Calculated properties

GW (G0W0 from r2SCAN) gives HgGaCl4 (space group P-1) (-1.2% uniaxial strain along [100]) a computed smallest direct gap of 5.366 eV.
DD-RSH-CAM predicts that gallium aluminum selenide (GaAlSe₃) (space group Cmc2₁, #36) (+2% axial strain along [001] at fixed cross-section) has a computed smallest direct gap of 1.937 eV.
HSE06+D3(BJ) predicts that C₄H₆N₄O₃Se₂ (space group P1̄, #2) has a computed smallest direct gap of 4.231 eV.
GW (G0W0 from r2SCAN) predicts that lead tin magnesium selenide (PbSnMgSe₃) (space group Imm2, #44) has a computed smallest direct gap of 1.294 eV.